First-principles data

Calculations on CsCl-type PdAl with PET-OMAD-S (machine-learned potential) yield a volume of 14.1 Å3/atom. Calculations on Cs2K2Mg4SbAs3 (#107) with PET-OMAD-S (machine-learned potential) yield a minimum optical phonon frequency ω_min at the Γ point (imaginary modes negative) of 51.58 cm-1. With DFT-r2SCAN, we obtain for Cu2CdPbS2Se2 (Fmm2) a density of electronic states g(E) within roughly 0.2 eV on either side of the Fermi level of 0.225 states/eV per atom. With BEEF-vdW, we obtain for Pt6Ag2B (#225) a formation enthalpy of -0.11 eV/atom. With CAM-B3LYP, we obtain for PdZnF4 (I-4) (remark: doubtful: it relaxed to a cell whose proportions differ from the given one's by over 8%) a calculated E_gap of 6.97 eV. Calculations on AuAg2In (#123) with MS0 yield a density of electronic states g(E) within roughly 0.2 eV on either side of the Fermi level of 0.271 states/eV per atom and an average Fermi velocity of 12.56 10⁵ m/s. Calculations on Ba2SrCl6 (#189) with DFT (LDA) yield a formation enthalpy of -3.00 eV/atom. With DFT-r2SCAN, we obtain for Au2HgSiS2Se2 (C2) a calculated E_gap of 1.82 eV. Calculations on Mg2PbSnS4 (#10) with DFT-PBEsol (remark: doubtful) yield an electron effective mass of 0.30 m0. Calculations on CdBiS2I (C2/m) with DFT-HSE06 yield a calculated minimum direct energy gap of 2.346 eV. Calculations on NbCoGa2 (#123) (-2% [100] uniaxial strain) with r²SCAN+rVV10 yield a net spin moment of 0.15 Bohr magnetons per atom. With DFT-HSE06, we obtain for CoAlGe (#129) a volume of 14.1 Å3/atom.